DFT results

formula & symmetry & case & theory & λ$_{ep}$ \\
\hline
Mg3B4O & R-3m & - & linear response in r2SCAN & 0.69 \\
Tc$_3$N & P-3m1 & spin-orbit: if heavy & linear response in r2SCAN & 0.69 \\
YZr$_2$N$_3$ & I4/mmm & spin-orbit: if heavy & linear response in r2SCAN & 0.83 \\
Mo2Tc & I4/mmm & - & linear response in r2SCAN & 1.20 \\